Computed values

Zn8AgAu [No. 10] | SevenNet-l3i5 (machine-learned potential) | volume 15.9 Å³/atom
HgSnS2 [No. 186] | MS2 | directionally averaged hole effective mass (harmonic mean) 0.994 m_e
Sr2Al3GaS4Se4 [No. 6] | PBEsol+D3(BJ) | directionally averaged hole effective mass (harmonic mean) 0.749 m_e
GeSi7 [Amm2] | PBEsol | softest optical mode frequency at q = 0 (negative if unstable) 84.89 cm-1 | average lattice thermal conductivity at 300 K 56.70 W m⁻¹ K⁻¹ | average lattice thermal conductivity of the isotopically pure crystal at 300 K 61.75 W m⁻¹ K⁻¹
VSiW [I4mm] | PBEsol | electronic density of states near the Fermi level (within about 0.2 eV) 0.799 states/eV per atom | mean carrier speed at the Fermi energy 3.662 10⁵ m/s | VRH shear modulus G 100.6 GPa | VRH Young's modulus 264.8 GPa | stiffness matrix element C11 350.0 GPa | stiffness matrix element C12 173.6 GPa
NbIO4F2 [No. 1] | LDA (remark: doubtful: it includes the strain energy of another functional's geometry) | enthalpy of formation -2.00 eV/atom
MgZn2O3 [No. 119] | PBEsol | softest optical mode frequency at q = 0 (negative if unstable) 115.6 cm-1 | average lattice thermal conductivity at 300 K 30.99 W m⁻¹ K⁻¹ | phonon thermal conductivity perpendicular to the c-axis at 300 K 33.85 W m⁻¹ K⁻¹ | average lattice thermal conductivity of the isotopically pure crystal at 300 K 33.47 W m⁻¹ K⁻¹
Al2SnSe [I-42d] | r2SCAN | ρ 3.882 g/cm^3 | mean nearest-neighbour (NN) spacing 2.581 Å | unit-cell parameter a 5.968 Å | c-axis length 12.09 Å | Sn–neighbour distance averaged over the 4 closest atoms 2.626 Å